DFT results

AlIn3P3Sb (space group Amm2) / PBE / volume per atom: 22.0 Å³ per atom
Cu3AsSe4 (space group I-42m), +1% biaxial strain in the (001) plane / r2SCAN / volume per atom: 21.6 Å³ per atom
AlCu2InO4 (space group C2/m), (001)-plane biaxial strain: +1% / PBEsol / volume per atom: 11.9 Å³ per atom
Ge3Si3Sn4 (space group Imm2) / PBEsol / volume per atom: 26.9 Å³ per atom